Calculated properties

[vdW-DF-cx] (110)-oriented CaPtAl₄ surface (Cmcm), 12.1 Å thick film: density of states within about 0.2 eV of the Fermi level = 0.370 states/eV per atom
[GGA-PBEsol] (101̄1)-oriented V₄C₃ surface (R3̄m), 7.5 Å thick film: density of states within about 0.2 eV of the Fermi level = 0.548 states/eV per atom
[r2SCAN+SOC] (010)-oriented Ru₃Ga₂Al surface (Cmmm), 12.7 Å thick film: density of states within about 0.2 eV of the Fermi level = 0.941 states/eV per atom
[MS-PBEl] WPd₄Au (Pmmm): density of states within about 0.2 eV of the Fermi level = 0.555 states/eV per atom
[vdW-DF-cx] MnCu2Zn6 (C2/m), (010) surface, 3.8 Å film (remark: not the ground state): density of states within about 0.2 eV of the Fermi level = 0.480 states/eV per atom, largest spin moment on one atom = 3.747 μB
[r²SCAN] Ca4Zn3Sn (R-3m), (10-10) surface, 6.0 Å film: density of states within about 0.2 eV of the Fermi level = 0.520 states/eV per atom
[DFT-LDA] (100)-oriented ZrNbGa surface (I4/mmm), 9.6 Å thick film: density of states within about 0.2 eV of the Fermi level = 1.077 states/eV per atom
[GGA-PBEsol] (112̄0)-oriented Mg₄Pt₂PdAg surface (R3̄m), 11.2 Å thick film: density of states within about 0.2 eV of the Fermi level = 0.365 states/eV per atom
[r²SCAN] (100)-oriented NbPt₆Ni₂ surface (C2/m), 5.5 Å thick film: density of states within about 0.2 eV of the Fermi level = 0.875 states/eV per atom
[GGA-PBEsol] (112̄0)-oriented SrSn₂Ge₂ surface (P3̄m1), 9.6 Å thick film: density of states within about 0.2 eV of the Fermi level = 0.534 states/eV per atom
[SOGGA] VMoRu (P4/nmm), (100) surface, 12.1 Å film: density of states within about 0.2 eV of the Fermi level = 0.948 states/eV per atom
[optB88-vdW] (100)-oriented YCo₂BGe surface (I4mm), 7.4 Å thick film: density of states within about 0.2 eV of the Fermi level = 0.494 states/eV per atom
[optB88-vdW] (110)-oriented Ti₂WRu surface (P4/mmm), 10.9 Å thick film: density of states within about 0.2 eV of the Fermi level = 1.135 states/eV per atom
[vdW-DF2] LaO2 (P-1), (010) surface, 12.7 Å film: density of states within about 0.2 eV of the Fermi level = 0.620 states/eV per atom
[DFT-LDA] Sr2Pd4As3 (I-4m2), (100) surface, 8.5 Å film (remark: doubtful): density of states within about 0.2 eV of the Fermi level = 0.505 states/eV per atom
[r2SCAN+SOC] (101̄0)-oriented ZrCu₂Sn surface (P6₃/mmc), 3.7 Å thick film: density of states within about 0.2 eV of the Fermi level = 0.352 states/eV per atom
[SOGGA] (001)-oriented Pd₈CuGe₂ surface (Immm), 5.7 Å thick film: density of states within about 0.2 eV of the Fermi level = 0.981 states/eV per atom
[r2SCAN+rVV10] IrRhNi2Al4 (R-3m), (11-20) surface, 8.3 Å film: density of states within about 0.2 eV of the Fermi level = 0.366 states/eV per atom
[r²SCAN] Y₅RuCu₄, slab model of the (110) surface, t ≈ 7 Å, outermost Cu atoms replaced with Au: density of states within about 0.2 eV of the Fermi level = 0.736 states/eV per atom
[DFT-LDA] (112̄0)-oriented Ti₂SnN surface (R3m), 7.7 Å thick film: density of states within about 0.2 eV of the Fermi level = 0.664 states/eV per atom
[HSE] BaMg₃ (P6₃/mmc): density of states within about 0.2 eV of the Fermi level = 0.791 states/eV per atom
[r2SCAN+SOC] La3Rh2In3 (P-62m), (10-10) surface, 19.8 Å film: density of states within about 0.2 eV of the Fermi level = 0.635 states/eV per atom
[HSE] (112̄0)-oriented Fe₂Co₂Ni surface (R3m), 4.9 Å thick film: density of states within about 0.2 eV of the Fermi level = 0.181 states/eV per atom, spin polarisation near the Fermi level = -3.45 %, largest spin moment on one atom = 3.370 μB
[PBEsol+SOC] (110)-oriented WCo₃Al₂ surface (P4/mmm), 3.9 Å thick film: density of states within about 0.2 eV of the Fermi level = 1.024 states/eV per atom, largest spin moment on one atom = 1.301 μB, largest orbital moment on one atom, in size = 0.140 μB